Simulation summary

Formula & Space group & Case & experimental value & Method & Remark & Result \\
\hline
monoclinic SnWO$_5$ & Pm, monoclinic & under biaxial strain of +1.5% in the (001) plane, other dimensions fixed & - & PBEsol & - & average in-plane normal stress (+ tensile, − compressive) 5.969 GPa \\
alpha-quartz germanium oxide & P3$_2$21, trigonal & (0001) plane strained biaxially by +3% & - & PBEsol & doubtful & hole effective mass (harmonic mean over directions) 3.548 m_e \\
orthorhombic Mg$_3$Zn$_4$S$_3$Se$_4$ & Imm2, orthorhombic & (001) plane strained biaxially by -4.5% & - & vdW-DF-cx & - & average electron effective mass 0.16 m_e \\
AlP & P63/mmc & - & AlP (F-43m): formation enthalpy -39.8 kcal/mol (298 K) & PBEsol & - & E$_f$ -0.32 eV/atom \\
WMoS4 & - & sheet & - & r2SCAN & without LO-TO splitting & highest optical phonon frequency at Γ 456 cm-1 \\
Zn2As2O7 & C2/m & - & - & PBE0@PBE & - & theoretical band gap E$_g$ 4.43 eV \\
rhombohedral LiAuTaBr$_6$ & R3, rhombohedral & - & - & LDA+SOC & - & mean density of states in a window of roughly ±0.2 eV centred on E$_F$ 0.626 states/eV per atom \\
Ca2TiSnO6 & Fm-3m & - & - & AM05 & - & E$_f$ -2.61 eV/atom \\
Ru2Rh & Immm & - & - & PBE & - & mean atomic volume 13.9 A^3/atom \\
tetragonal LiCuBr$_2$ & P$\bar{4}$m2, tetragonal & (001) plane strained biaxially by -0.75% & - & GW (G0W0@PBE) & - & theoretical E$_g$^dir 3.142 eV \\
SrPbTi2O6 & I-42m & - & - & PBEsol & - & lattice parameter a 5.519 Å; unit-cell parameter c 7.849 Å; ρ 6.760 g/cm³; mean nearest-neighbour distance 2.097 Å; d$_{min}$(O–first shell) 1.959 Å; longest O bond length in the first coordination shell 1.962 Å \\
rhombohedral HgZnTe$_2$ & R3m, rhombohedral & (11$\bar{2}$0) plane strained biaxially by +1% & - & PBEsol & - & mean atomic volume 31.6 A^3/atom \\
rock-salt TiN & Fm-3m & - & - & PBE & - & mean density of states in a window of roughly ±0.2 eV centred on E$_F$ 0.426 states/eV per atom; Fermi-surface average of v$_F$ 6.994 10⁵ m/s \\
monoclinic NbW$_2$Mo & C2/m, monoclinic & C2/m-ordered, unlike-pair fraction 67% & - & PET-OMAD-S (machine-learned potential) & - & Voigt–Reuss–Hill shear modulus 92.79 GPa; polycrystalline Young's modulus (Hill) 247.8 GPa; frequency of the highest optical mode at Γ in the computed cell 272.9 cm-1; configurational energy (P2/m ordering taken as zero) -2.398 meV per atom; Voigt-Reuss-Hill Poisson ratio ν$_{VRH}$ 0.335; longitudinal sound velocity v$_l$ (polycrystalline) 5.092 km s⁻¹ \\
trigonal In$_2$SeS & P$\bar{3}$m1, trigonal & - & - & PBEsol+D3(BJ) & - & hole effective mass (harmonic mean over directions) 0.168 m_e \\
trigonal InGaAlAs$_3$ & P3m1, trigonal & - & - & PBEsol+D3 & - & E$_f$ -0.28 eV/atom \\